Formula	Symmetry	System	Method	Result
BaLaPd4Sn2	P-6m2	(10-10) surface, ending in BaPd2 over LaPd2 and, on the other side, ending in 2 Sn over LaPd2	r2SCAN	average surface energy of the two slab faces 1.05 J/m²; mean tensile surface stress τ (in-plane average) 0.5 N/m
PdHf2Sb3(001) surface	#115	outermost layer Sb, subsurface Hf	r2SCAN	average surface energy of the two slab faces 0.74 J/m²; mean tensile surface stress τ (in-plane average) 1.3 N/m
Al3Ca2Si4(101) surface	#36	outermost layer Ca, subsurface Si and, on the other side, outermost layer Ca, subsurface Al2Si2	r2SCAN	average surface energy of the two slab faces 0.71 J/m²; mean tensile surface stress τ (in-plane average) 1.2 N/m
Nb9PdAs7	P-6	(21-30) surface, ending in Nb2As over As and, on the other side, ending in As over As and Nb	r2SCAN	average surface energy of the two slab faces 1.84 J/m²; mean tensile surface stress τ (in-plane average) 0.2 N/m
Ca2Fe9O13	C2/m	(001) surface, ending in half a plane of CaO over O	r2SCAN	average surface energy of the two slab faces 1.56 J/m²; mean tensile surface stress τ (in-plane average) -1.5 N/m
Nb2Co7	Fmmm	(111) surface, ending in Co over Nb and, on the other side, ending in 4 Co over Co	r2SCAN	average surface energy of the two slab faces 2.62 J/m²; mean tensile surface stress τ (in-plane average) 2.1 N/m
FeB4	Pnnm	(010) surface, ending in half a plane of B over B and B and, on the other side, ending in half a plane of B over Fe	r2SCAN	average surface energy of the two slab faces 3.41 J/m²; mean tensile surface stress τ (in-plane average) 6.9 N/m
Fe2YSi2(001) surface	#139	outermost layer Y, subsurface Si and, on the other side, outermost layer Si, subsurface 2 Fe	r2SCAN	average surface energy of the two slab faces 1.99 J/m²; mean tensile surface stress τ (in-plane average) 0.6 N/m
Ge2SbTe4	C2/m	(001) surface, ending in Ge over Te and, on the other side, ending in Te over Sb	r2SCAN+rVV10	average surface energy of the two slab faces 0.33 J/m²; mean tensile surface stress τ (in-plane average) 0.5 N/m
PdFeTeO6(101) surface	#102	outermost layer O, subsurface FeO and, on the other side, outermost layer O, subsurface Te, O and O	r2SCAN	average surface energy of the two slab faces 1.14 J/m²; position of filled surface states above the valence band edge 0.38 eV; mean tensile surface stress τ (in-plane average) 0.1 N/m
CoFeB2(100) surface	#38	outermost layer CoB, subsurface FeB and, on the other side, outermost layer FeB, subsurface CoB	r2SCAN	average surface energy of the two slab faces 3.11 J/m²; mean tensile surface stress τ (in-plane average) 2.6 N/m
Ni4FeS4	I-42m	(001) surface, ending in 1.5 Ni (out of 2 Ni) over 2 S and, on the other side, ending in 0.5 Ni (out of 2 Ni) over 2 S	r2SCAN	average surface energy of the two slab faces 0.90 J/m²; mean tensile surface stress τ (in-plane average) 0.0 N/m
ordered Sr2Mg0.5Zn0.5(100) surface	#123	outermost layer Sr2Mg, subsurface Sr2Zn and, on the other side, outermost layer Sr2Zn, subsurface Sr2Mg	r2SCAN	average surface energy of the two slab faces 0.60 J/m²; mean tensile surface stress τ (in-plane average) 0.2 N/m
Ir2CaBa3O9(0001) surface	#164	outermost layer Ca, subsurface Ba and, on the other side, outermost layer Ba, subsurface 3 O	r2SCAN	average surface energy of the two slab faces 1.29 J/m²; mean tensile surface stress τ (in-plane average) 0.6 N/m
NiMnLaGe2(101) surface	#119	outermost layer Mn, subsurface Ge and, on the other side, outermost layer La, subsurface Ni	r2SCAN	average surface energy of the two slab faces 1.39 J/m²; mean tensile surface stress τ (in-plane average) 1.1 N/m
η-carbide Fe6W6C(111) surface	-	outermost layer 3 Fe, subsurface Fe and, on the other side, outermost layer Fe, subsurface 3 W	r2SCAN	average surface energy of the two slab faces 3.19 J/m²; mean tensile surface stress τ (in-plane average) 3.8 N/m
Sn3Zr5Si(0001) surface	#193	outermost layer Zr2Si, subsurface Zr3Sn3 and, on the other side, outermost layer Zr3Sn3, subsurface Zr2Si	r2SCAN	average surface energy of the two slab faces 1.73 J/m²; mean tensile surface stress τ (in-plane average) 1.0 N/m
ordered NiGe0.25Si0.75(10-1) surface	#6	outermost layer half a plane of Si, subsurface Ge and, on the other side, outermost layer half a plane of Si, subsurface Si and Ni	r2SCAN	average surface energy of the two slab faces 1.85 J/m²; mean tensile surface stress τ (in-plane average) 1.7 N/m
gamma′-NiFe3N(111) surface	-	outermost layer Fe3Ni, subsurface N and, on the other side, outermost layer N, subsurface Fe3Ni	r2SCAN	average surface energy of the two slab faces 2.01 J/m²; mean tensile surface stress τ (in-plane average) 2.3 N/m
Sn3RhNi2Sc3(11-20) surface	#189	outermost layer 2 Sc, subsurface Sn and, on the other side, outermost layer Sc, subsurface Ni2Rh	r2SCAN	average surface energy of the two slab faces 1.61 J/m²; mean tensile surface stress τ (in-plane average) 0.0 N/m
Sn2Zn2Ba(001) surface	#129	outermost layer half a plane of Ba, subsurface Sn and, on the other side, outermost layer half a plane of Ba, subsurface Zn	r2SCAN	average surface energy of the two slab faces 0.94 J/m²; mean tensile surface stress τ (in-plane average) 0.4 N/m
Al9Mn2(010) surface	#14	outermost layer Al, subsurface Al and MnAl and, on the other side, outermost layer Al, subsurface MnAl	r2SCAN	average surface energy of the two slab faces 1.32 J/m²; mean tensile surface stress τ (in-plane average) 0.0 N/m
η-carbide Cr3Nb3C(110) surface	-	outermost layer 2 Nb, subsurface CrC and, on the other side, outermost layer Cr, subsurface Nb2Cr3C	r2SCAN	average surface energy of the two slab faces 3.08 J/m²; mean tensile surface stress τ (in-plane average) 2.2 N/m
GaCu2PrSr2O7(611) surface	#46	outermost layer O, subsurface 2 O, O and O and, on the other side, outermost layer 2 O, subsurface 3 O	r2SCAN	average surface energy of the two slab faces 1.09 J/m²; mean tensile surface stress τ (in-plane average) 0.9 N/m
InPt4Sm(110) surface	#216	outermost layer 2 Pt, subsurface SmPt2In and, on the other side, outermost layer SmPt2In, subsurface 2 Pt	r2SCAN	average surface energy of the two slab faces 1.37 J/m²; mean tensile surface stress τ (in-plane average) 1.3 N/m
Ta12Li3O31(100) surface	#6	outermost layer O, subsurface Ta2O2 and, on the other side, outermost layer O, subsurface 2 Ta	r2SCAN	average surface energy of the two slab faces 0.91 J/m²; mean tensile surface stress τ (in-plane average) 3.0 N/m
BaPd5	P6/mmm	(10-11) surface, ending in half a plane of Pd over Pd and Pd and, on the other side, ending in half a plane of Pd over BaPd2	r2SCAN	average surface energy of the two slab faces 1.32 J/m²; mean tensile surface stress τ (in-plane average) 1.3 N/m
Sn2PtRuNb2(001) surface	#122	outermost layer Nb2Sn2, subsurface RuPt and, on the other side, outermost layer RuPt, subsurface Nb2Sn2	r2SCAN	average surface energy of the two slab faces 2.23 J/m²; mean tensile surface stress τ (in-plane average) 1.6 N/m
filled skutterudite Pt4BaGe12(211) surface	-	outermost layer Ge, subsurface Pt (out of Pt2Ge2), Ge, Ge and Ge and, on the other side, outermost layer Ge, subsurface PtGe2 (out of Pt2Ge2) and Ge	r2SCAN	average surface energy of the two slab faces 1.06 J/m²; mean tensile surface stress τ (in-plane average) -0.1 N/m
Sn7Ir5(101) surface	#107	outermost layer 2 Sn, subsurface Ir	r2SCAN	average surface energy of the two slab faces 1.27 J/m²; mean tensile surface stress τ (in-plane average) 0.1 N/m
NiSc3Y3Te2(0001) surface	#189	outermost layer Sc3Te2, subsurface Y3Ni and, on the other side, outermost layer Y3Ni, subsurface Sc3Te2	r2SCAN	average surface energy of the two slab faces 1.08 J/m²; mean tensile surface stress τ (in-plane average) 1.5 N/m
ordered AlSb0.75As0.25(210) surface	#215	outermost layer half a plane of Al, subsurface 2 Sb and, on the other side, outermost layer half a plane of Al, subsurface Al and SbAs	r2SCAN+rVV10	average surface energy of the two slab faces 1.05 J/m²; mean tensile surface stress τ (in-plane average) 1.6 N/m